Computed values

Formula; Space group; Theory; Remark; Result
CaV(PO4)2; C2/m; r2SCAN+U; -; average spin moment ms per V site including the moments it induces 1 Bohr magnetons
NiRhIr2; I-4m2; r²SCAN; -; average spin moment ms per Ni site including the moments it induces 1.17 Bohr magnetons
tetragonal MnAs₂F₁₂; I4̄2d; r2SCAN+U; -; average spin moment ms per Mn site including the moments it induces 5 Bohr magnetons
orthorhombic IrFeSi; Pnma; r²SCAN; -; average spin moment ms per Fe site including the moments it induces 2.76 Bohr magnetons
CuTi2O2(PO4)2; P21/c; r²SCAN; -; average spin moment ms per Cu site including the moments it induces 1 Bohr magnetons
orthorhombic Nb₂TaCaO₈; Cmmm; r²SCAN; -; average spin moment ms per Nb site including the moments it induces 0.50 Bohr magnetons
tetragonal Co₂CrV; P4/mmm; r²SCAN; -; "average spin moment ms per Cr site including the moments it induces 2.26 Bohr magnetons; average spin moment ms per Co site including the moments it induces 1.28 Bohr magnetons"
tetragonal Bi₂FeNb₄; I4/mcm; r²SCAN; With all its spins parallel, the crystal lies 29 meV per spin above this order in r2SCAN, which is far less than in the model. So its spins don't follow the model, and none of these values can be relied on; average spin moment ms per Fe site including the moments it induces 2.92 Bohr magnetons
tetragonal Mg₅YCa₄; P4/mmm; r²SCAN; -; average spin moment ms per Y site including the moments it induces 0.34 Bohr magnetons
monoclinic WK₂Br₄F₂; C2/m; r2SCAN+U+rVV10; -; average spin moment ms per W site including the moments it induces 2 Bohr magnetons
monoclinic SnMnCu₂Se₂S₂; C2; r²SCAN; -; average spin moment ms per Mn site including the moments it induces 5 Bohr magnetons
trigonal V₂NiO₆; P3̄1m; r2SCAN+U; Some of its fitted couplings may be false, so none of these values can be relied on; average spin moment ms per Ni site including the moments it induces 2 Bohr magnetons
rhombohedral Cr₃V₃As₂; R32; r²SCAN; -; "average spin moment ms per V site including the moments it induces 0.42 Bohr magnetons; average spin moment ms per Cr site including the moments it induces 0.74 Bohr magnetons"
monoclinic MnLaF₅; C2/c; r2SCAN+U; -; average spin moment ms per Mn site including the moments it induces 5 Bohr magnetons
monoclinic GdNa₉Si₄S₁₂; C2; r²SCAN; -; average spin moment ms per Gd site including the moments it induces 7 Bohr magnetons
monoclinic CoCaSrN₂; C2/m; r²SCAN; -; average spin moment ms per Co site including the moments it induces 2.06 Bohr magnetons
orthorhombic MgEuBaSb₂; Cmc2₁; r2SCAN+U; -; average spin moment ms per Eu site including the moments it induces 6.96 Bohr magnetons
In6IrO12; R-3; r²SCAN; -; average spin moment ms per Ir site including the moments it induces 3 Bohr magnetons
tetragonal NbNaK₂OF₅; I4mm; r²SCAN; -; average spin moment ms per Nb site including the moments it induces 1 Bohr magnetons
monoclinic Sn₂CrSr₃O₉; C2/m; r2SCAN+U; -; average spin moment ms per Cr site including the moments it induces 2 Bohr magnetons
AgBiPdF6; P42nm; r²SCAN; -; average spin moment ms per Pd site including the moments it induces 2 Bohr magnetons
tetragonal NiSr₂F₆; P4₂/mnm; r2SCAN+U; -; average spin moment ms per Ni site including the moments it induces 2 Bohr magnetons
triclinic VAl₂MgO₆; P1; r2SCAN+U; -; average spin moment ms per V site including the moments it induces 1 Bohr magnetons
monoclinic (VO)₂F₄·3H₂O; C2/c; r2SCAN+U+rVV10; -; average spin moment ms per V site including the moments it induces 1 Bohr magnetons